DFT results

monoclinic ZrO2 (P21/c), Cl on O's site next to Si on Zr's site, charge 0, spin 1/2, on the O site with 3 Zr at a mean 2.09 Å, about C1 symmetry | r2SCAN on HSE06 geometries (remark: this charge is never the stable one) | combined contribution of all chlorine atoms to the net spin magnetisation: 0.01 electrons | combined contribution of all oxygen atoms to the net spin magnetisation: 0.29 electrons | combined contribution of all silicon atoms to the net spin magnetisation: 0.00 electrons | combined contribution of all zirconium atoms to the net spin magnetisation: 0.70 electrons